Simulation summary

pristine C54 TiSi2(001), surface Ti atom (bonded to 8 Si, and to C of the adsorbate; level with the adsorbate-free surface's top heavy atom) beside intact adsorbed C2H6, surface coverage 0.64 nm⁻² by r²SCAN+rVV10 (remark: the thin slab distorts; the surface is metastable, as it has a lower form) → smallest bonded Ti–Si distance 2.55 Å, maximum Ti–Si bond length 2.90 Å, interatomic distance of the Ti-C bond (substrate to adsorbate) 2.74 Å